Cd6ZnHgSe8 (P1) was studied in HSE06 (remark: doubtful: it includes the strain energy of another functional's geometry), where its mixing enthalpy with respect to Pc Cd3ZnSe4 and Pc Cd3HgSe4 equals -0.275 meV/atom.